According to GGA-PBEsol, trigonal ordered Nb2W0.5Mo0.5 in P-3m1 has a resistivity at 300 K of 8.9 μΩ cm.